Relaxed structures from a DFT study of N on O's site near the interface of SiO2 on the polar faces of Al0.25Ga0.75N

They can include metastable forms and reference structures, such as a clean host or a free molecule. Learned potentials proposed many of the starting structures, and made any amorphous part.

A periodic cell (Al40Ga118H12N151O145Si66, charge -2, net moment 1 μB), relaxed in HSE06:
532
Lattice="11.0371 11.4701 0 -11.9201 11.4701 0 0.8757 -0.6175 24.9292" pbc="T T T"
N 2.332 8.836 0.435
N -2.985 7.179 0.511
N -9.177 8.836 0.454
N -3.415 18.644 0.475
N -6.85 11.064 0.608
N 4.64 11.066 0.601
N -2.063 4.163 0.695
N 3.305 5.714 0.735
N 0.173 6.454 0.712
N -6.057 7.932 0.7
N 5.432 7.924 0.708
N -2.511 15.623 0.687
N 5.803 16.356 0.74
N 2.857 17.18 0.727
N -0.273 17.91 0.719
N -0.702 9.566 0.836
N 1.472 11.888 0.828
N 0.601 14.857 0.844
N -5.676 16.36 0.754
N -1.098 1.135 0.944
N 1.044 3.398 0.87
N -3.686 10.325 0.867
N 7.797 10.321 0.856
N -10.032 11.887 0.891
N -1.536 12.598 0.927
N -4.691 13.374 0.879
N 6.797 13.374 0.872
N 3.703 14.15 0.929
N -1.157 21.035 0.858
N -7.78 14.166 0.969
Ga -1.171 7.717 1.249
Ga -7.382 9.299 1.231
Ga 4.107 9.299 1.231
Ga -1.619 19.181 1.239
Ga -3.446 5.403 1.263
Ga 1.936 7.044 1.277
Ga -4.257 8.513 1.325
Ga 7.232 8.508 1.315
Al -10.418 10.065 1.297
Al 1.082 10.063 1.259
Ga -8.167 12.321 1.338
Ga 3.318 12.311 1.332
Ga -0.757 16.16 1.345
Ga -3.884 16.877 1.253
Ga 1.487 18.499 1.278
Ga -2.456 2.4 1.421
Ga -0.312 4.71 1.356
Al 5.027 6.17 1.398
Al -1.974 10.85 1.442
Ga -5.121 11.556 1.371
Ga 6.366 11.557 1.369
Al 0.171 13.113 1.444
Ga -2.897 13.858 1.411
Ga 2.359 15.43 1.422
Al 4.585 17.636 1.379
Al 0.6 1.661 1.478
Ga 2.797 3.977 1.452
Al 9.497 10.857 1.453
Ga -6.004 14.642 1.518
Ga 5.472 14.636 1.496
N -3.432 5.453 3.247
N -1.189 7.724 3.221
N -7.363 9.23 3.227
N 4.123 9.231 3.224
N 1.121 9.983 3.183
N -3.876 16.923 3.241
N -1.636 19.192 3.214
N 0.674 21.457 3.209
N 0.64 1.655 3.336
N -0.293 4.704 3.297
N 5.016 6.223 3.294
N 1.987 7.021 3.26
N -4.309 8.486 3.266
N 7.172 8.487 3.261
N -2.018 10.79 3.311
N 9.457 10.8 3.32
N -5.136 11.561 3.313
N 6.346 11.563 3.309
N -8.182 12.333 3.303
N 3.297 12.322 3.288
N 0.202 13.107 3.306
N -2.935 13.875 3.348
N 2.379 15.464 3.35
N -0.74 16.158 3.284
N 4.575 17.689 3.276
N 1.542 18.485 3.257
N 2.82 4.009 3.381
N 8.547 13.885 3.358
N -6.001 14.681 3.425
N 5.476 14.676 3.404
Ga -2.069 4.221 3.94
Al 3.271 5.763 3.938
Ga 0.186 6.493 3.901
Ga -2.95 7.226 3.906
Al -6.045 7.988 3.872
Al 5.434 7.995 3.884
Al 2.401 8.765 3.894
Ga -0.672 9.503 3.874
Ga -3.803 10.276 3.925
Ga 7.672 10.278 3.927
Ga -6.895 11.024 3.932
Ga 4.587 11.02 3.935
Ga -9.96 11.805 3.891
Ga 1.521 11.789 3.886
Ga -1.58 12.592 3.926
Ga 9.895 12.601 3.941
Ga 0.602 14.9 3.941
Ga -2.519 15.68 3.926
Al 5.889 16.445 3.924
Al -5.591 16.453 3.936
Al 2.831 17.215 3.909
Ga -0.267 17.95 3.877
Ga -3.396 18.694 3.902
Al 1.953 20.23 3.891
Ga -1.126 20.973 3.869
Ga 1.041 3.45 3.97
Ga -4.699 13.347 3.978
Ga 6.78 13.35 3.977
Ga -7.789 14.135 3.969
Ga 3.692 14.122 3.952
N 3.244 5.776 5.838
N -6.052 8.029 5.776
N 5.428 8.037 5.791
N 2.429 8.746 5.81
N -0.681 9.511 5.817
N -9.969 11.819 5.83
N 1.507 11.797 5.821
N 5.897 16.444 5.813
N -5.587 16.455 5.827
N 2.803 17.223 5.804
N -0.242 17.921 5.842
N -3.382 18.721 5.848
N 1.975 20.212 5.812
N -1.128 20.988 5.81
N 1.01 3.459 5.896
N -2.011 4.229 5.88
N 0.217 6.467 5.871
N -2.937 7.251 5.852
N -3.843 10.312 5.874
N 7.639 10.316 5.876
N -6.871 11.014 5.89
N 4.613 11.009 5.885
N -1.592 12.581 5.852
N 9.897 12.593 5.867
N -4.721 13.315 5.906
N 6.767 13.318 5.904
N -7.799 14.133 5.902
N 3.683 14.113 5.878
N 0.566 14.911 5.863
N -2.469 15.686 5.866
Al -0.723 16.162 6.448
Al 1.501 18.449 6.42
Ga 0.633 1.636 6.488
Ga 2.793 3.983 6.486
Al -0.272 4.72 6.487
Ga -3.386 5.468 6.522
Ga 5.022 6.265 6.535
Al 1.953 7.017 6.478
Ga -1.154 7.746 6.488
Ga -4.29 8.508 6.501
Ga 7.187 8.514 6.508
Al -7.323 9.256 6.454
Al 4.153 9.263 6.49
Ga 1.085 10.015 6.495
Ga -2.027 10.779 6.454
Ga 9.448 10.79 6.45
Al -5.142 11.56 6.489
Al 6.332 11.564 6.493
Ga -8.21 12.321 6.492
Ga 3.265 12.303 6.499
Ga 0.188 13.084 6.468
Ga -2.925 13.865 6.457
Ga 8.559 13.881 6.461
Ga -6.012 14.668 6.5
Ga 5.458 14.657 6.498
Ga 2.352 15.42 6.458
Ga -3.829 16.937 6.52
Ga 4.581 17.717 6.499
Ga -1.599 19.217 6.457
Ga 0.629 21.51 6.462
N -0.725 16.135 8.325
N 1.506 18.43 8.316
N 0.673 1.596 8.425
N 2.824 3.952 8.416
N -0.263 4.703 8.37
N 1.966 7.021 8.383
N -1.183 7.761 8.426
N -7.288 9.236 8.362
N 4.203 9.246 8.394
N -10.392 10.105 8.422
N 1.095 10.054 8.441
N -2.027 10.762 8.38
N 9.466 10.781 8.378
N -5.152 11.581 8.378
N 6.333 11.591 8.373
N 3.227 12.339 8.427
N -8.236 12.369 8.439
N 0.209 13.041 8.391
N -2.937 13.853 8.368
N 8.569 13.876 8.37
N -6.044 14.71 8.447
N 5.424 14.697 8.438
N 2.38 15.379 8.382
N -1.615 19.246 8.395
N -3.431 5.443 8.464
N -6.407 6.249 8.48
N 5.074 6.267 8.522
N -4.334 8.481 8.457
N 7.16 8.489 8.462
N -3.873 16.916 8.466
Al -7.796 14.167 8.947
Ga -0.305 17.926 8.93
Ga 1.954 20.229 8.91
Ga -2.037 4.185 9.032
Ga 0.174 6.501 9.014
Ga -3.808 10.282 8.999
Ga 7.673 10.301 8.989
Ga -6.909 11.048 9.029
Ga -1.598 12.567 8.972
Ga 9.889 12.587 8.976
Ga -4.705 13.384 9.022
Ga 6.789 13.392 9.006
Al 3.671 14.112 8.973
Ga 0.604 14.842 9.028
Ga -2.491 15.631 9.009
Ga 2.853 17.138 9.027
Ga 1.049 3.411 9.065
Ga 3.277 5.729 9.088
Ga -2.95 7.236 9.112
Al -6.045 8.005 9.148
Ga 2.451 8.806 9.107
Ga -0.679 9.533 9.104
Ga 4.565 11.058 9.095
Al 1.505 11.81 9.071
Al -9.949 11.853 9.063
Al -5.594 16.439 9.146
Al 5.888 16.423 9.13
Ga -3.38 18.714 9.089
Ga -1.125 21.014 9.071
Al 5.444 8.039 9.196
N -7.83 14.209 10.777
N 3.637 14.153 10.787
N -0.261 17.945 10.849
N 1.926 20.156 10.842
N -2.01 4.131 10.94
N 0.229 6.54 10.941
N -3.798 10.29 10.913
N 7.733 10.308 10.893
N 1.424 11.791 10.929
N -1.652 12.588 10.869
N 9.886 12.601 10.875
N 6.861 13.425 10.931
N -2.479 15.567 10.914
N 1.006 3.325 11.008
N -2.952 7.231 11.043
N -6.951 11.025 11.008
N 4.588 11.061 11.03
N -9.916 11.869 11.015
N -4.68 13.386 10.97
N 0.55 14.765 10.961
N 2.78 17.185 10.996
N -3.327 18.698 11.018
N 3.216 5.759 11.059
N -6.135 8.076 11.133
N 2.519 8.777 11.091
N -0.69 9.547 11.061
N -5.601 16.41 11.107
N 5.886 16.421 11.072
N -1.071 21.052 11.066
N 5.432 8.09 11.171
Al 1.458 18.412 11.155
Al 1.944 7.051 11.38
Ga -2.044 10.82 11.51
Ga 9.453 10.84 11.513
Ga -5.129 11.578 11.514
Ga 6.373 11.637 11.476
Ga -8.104 12.485 11.524
Al 0.107 12.98 11.535
Al -2.908 13.836 11.546
Al 8.602 13.858 11.549
Ga 5.382 14.564 11.524
Ga -0.704 16.124 11.501
Al 0.558 1.549 11.585
Ga -0.251 4.712 11.552
Ga 7.286 8.54 11.635
Al -7.527 9.329 11.639
Ga -10.287 10.052 11.563
Ga -6.101 14.56 11.564
Ga 2.329 15.31 11.634
Ga -3.745 16.876 11.632
Ga 2.766 3.921 11.659
Ga -3.315 5.406 11.672
Ga -4.259 8.535 11.675
Ga 1.114 10.054 11.739
Ga -1.551 19.201 11.724
Ga 4.993 6.259 11.823
Ga -1.156 7.757 11.766
Ga 3.254 12.427 11.754
Ga 4.536 17.673 11.789
Al 4.201 9.46 11.983
O -6.912 13.4 13.016
O 4.817 13.642 13.02
O -8.791 9.71 13.103
O 0.217 0.918 13.186
H 2.826 3.762 13.177
O 6.567 11.403 13.228
O -0.259 12.477 13.166
O -2.677 13.596 13.244
O 8.883 13.59 13.237
H 2.312 15.345 13.159
O -0.563 16.591 13.242
H -1.312 19.311 13.239
O -0.134 5.106 13.31
H -1.103 7.8 13.292
O -5.008 11.397 13.286
O -2.825 5.208 13.403
O -3.988 8.917 13.447
O 7.644 8.884 13.384
O -3.254 16.692 13.354
O 1.394 9.505 13.463
O 4.886 6.093 13.649
O 4.532 17.522 13.625
O -2.424 11.04 13.723
O 9.07 11.016 13.799
Si -1.667 12.558 13.937
Si -3.994 10.411 14.024
Si 7.478 10.353 14
Si 9.83 12.519 13.963
N 4.066 9.882 14.069
Si -1.443 5.204 14.225
Si -1.867 16.678 14.159
O 2.878 7.526 14.488
Si 2.561 9.147 14.517
Si -6.78 13.702 14.623
Si 4.722 13.734 14.614
Si -8.466 9.265 14.679
O -5.635 14.877 14.705
O 2.845 19.161 14.667
Si 3.935 6.363 14.92
O -7.093 10.053 14.906
O 5.866 14.858 14.931
Si 3.681 17.797 14.962
O 3.24 14.189 15.106
O -1.873 17.993 15.139
O 2.931 5.119 15.238
O -1.455 6.516 15.216
O -8.26 14.086 15.154
O -1.805 15.459 15.208
O 2.5 16.699 15.191
O -1.351 3.988 15.287
Si 5.019 10.682 15.333
O 4.964 12.312 15.307
O 6.625 10.256 15.384
O -0.9 1.424 15.502
O -1.35 12.919 15.482
O -4.568 10.473 15.553
O -6.312 12.484 15.562
O 1.097 3.15 15.729
O 0.658 14.703 15.707
Si 2.629 3.659 15.835
O -9.575 9.541 15.824
Si -6.109 10.914 15.847
Si 2.2 15.215 15.773
O -4.274 17.08 15.802
O -3.798 5.572 15.963
O 1.953 9.411 16.011
Si -0.909 14.406 16.003
Si -4.908 15.573 15.986
Si -0.471 2.901 16.051
Si 6.623 15.527 16.167
Si -3.06 18.123 16.205
Si -2.587 6.631 16.338
O 4.821 6.636 16.314
O -6.474 6.496 16.359
O 8.585 8.254 16.41
O -0.998 21.035 16.53
O -2.898 8.224 16.588
O -0.606 9.597 16.662
O -3.897 14.519 16.681
O 7.674 14.47 16.761
O 4.499 10.384 16.898
O -6.123 15.789 17.035
Si 0.5 20.81 17.125
Si 0.908 9.307 17.214
Si 9.456 9.367 17.206
O -6.608 10.564 17.339
O 2.51 15.301 17.334
O 5.478 15.702 17.304
O 2.913 3.704 17.406
Si -2.046 9.366 17.376
O 8.631 10.748 17.406
O -0.914 2.961 17.628
Si 5.435 5.795 17.592
O -2.917 10.715 17.645
O -1.411 14.511 17.558
Si 5.098 17.209 17.728
O -2.589 17.635 17.677
O -2.071 6.131 17.793
O 0.621 19.353 17.876
O 0.942 7.847 17.965
Si -2.977 14.439 18.02
Si -2.478 2.906 18.109
O -10.159 10.488 18.228
O 1.317 10.456 18.302
O 6.784 6.29 18.414
Si 4.724 10.86 18.439
O -4.614 6.263 18.566
O 6.294 11.176 18.628
O 4.288 5.588 18.706
Si 7.864 11.412 18.695
Si 2.641 16.046 18.73
O -2.088 20.379 18.719
Si 3.047 4.547 18.751
O 3.946 12.263 18.813
O 8.239 12.972 18.82
O -3.204 13.057 18.81
O 3.872 17.108 18.769
O -1.632 8.929 18.886
Si -6.61 10.989 18.896
Si -3.631 17.248 18.851
O 1.73 5.455 19
Si -3.105 5.728 18.97
Si -3.515 11.489 18.956
O -3.477 15.636 19.012
O 1.316 16.948 18.999
O -2.942 4.111 19.113
O -7.471 12.354 19.094
O -5.077 11.302 19.216
Si 0.874 18.485 19.25
Si 1.306 6.989 19.298
O 4.305 9.67 19.514
Si -10.371 11.042 19.75
O 2.934 14.806 19.711
O 3.311 3.378 19.827
O -7.174 9.735 19.776
Si 1.206 11.037 19.808
Si 3.18 13.217 19.901
O 2.055 1.093 19.978
O 2.558 7.726 19.994
O 8.434 10.68 20.036
O 1.682 12.57 19.971
O 2.096 19.213 20.015
Si 9.798 9.834 20.054
O 11.024 10.89 20.121
Si -8.394 13.272 20.076
Si -1.566 9.85 20.222
O -3.129 17.959 20.21
O -0.448 18.364 20.203
O -2.621 6.445 20.331
O 0.048 6.85 20.331
O -2.836 10.831 20.273
O -0.311 10.852 20.305
Si 3.257 9.049 20.605
Si -8.327 9.065 20.703
O -9.525 10.15 20.799
O 2.132 10.188 20.815
Si -1.849 18.598 20.973
Si -1.349 7.109 21.081
O -2.035 20.193 21.209
O -1.524 8.7 21.338
O 4.066 13.246 21.253
O -7.621 13.309 21.492
O 3.687 8.609 22.129
O 5.376 11.149 22.093
O -6.136 11.207 22.11
O -7.894 8.647 22.218
Si 4.85 12.602 22.488
O -1.894 17.94 22.485
O -1.402 6.469 22.599
Si -6.688 12.622 22.593
O 5.364 4.218 23.232
O 1.615 7.313 23.235
O -5.367 8.638 23.181
O 6.149 8.637 23.211
O 4.904 15.644 23.246
O 0.005 4.306 23.297
O 6.029 13.405 23.27
O -0.465 15.792 23.287
O 1.093 18.793 23.278
O -1.244 1.931 23.39
O -2.691 4.098 23.398
O 2.767 4.695 23.368
O -4.089 6.253 23.417
O 7.394 6.259 23.41
O -5.5 13.42 23.356
O -1.683 13.395 23.381
O -3.143 15.557 23.392
O 2.317 16.179 23.351
O 1.561 0.881 23.529
Si 2.785 8.366 23.487
Ga -5.46 10.376 23.55
O 1.109 12.312 23.489
O 4.672 6.622 23.565
O -2.785 8.329 23.61
O 8.746 8.338 23.577
O 2.133 9.864 23.631
O -1.148 10.336 23.636
O 10.358 10.347 23.637
Ga 6.045 10.379 23.557
O -3.717 10.905 23.598
O 7.79 10.911 23.587
O 3.68 12.21 23.624
O 4.239 18.073 23.55
Si 2.248 19.852 23.563
Ga 1.213 5.586 23.689
Si -2.539 6.746 23.711
O -9.458 9.872 23.699
Ga -4.904 15.185 23.735
Ga 6.581 15.165 23.708
Ga 0.759 17.046 23.697
Si -2.969 18.221 23.663
Si -1.255 3.474 23.808
O -7.785 12.128 23.756
Si -1.706 14.936 23.802
Ga -0.185 0.594 23.896
Si 4.213 5.08 23.868
Si -5.334 7.237 23.856
Si 6.151 7.232 23.869
Ga -0.629 12.048 23.878
Si 3.768 16.542 23.859
Si -2.617 9.854 24.03
Si 8.886 9.857 24.019
Si 2.325 11.425 23.993
Si -9.193 11.421 24.067
H 0.113 9.035 24.745
H 1.506 14.225 24.75
H 1.952 2.765 24.777
H -3.856 12.722 24.786
H 7.646 12.718 24.778
H 4.647 13.55 24.842
H -0.336 20.52 24.769
H -6.817 13.581 24.885
